Computed values

TiZrCaSrO6 (space group I-4, No. 82)
functional: GGA-PBEsol
remark: doubtful: it includes the strain energy of another functional's geometry
enthalpy of mixing ΔH_mix from the I4/m end members Sr2ZrTiO6 and Ca2ZrTiO6: 2.109 meV atom⁻¹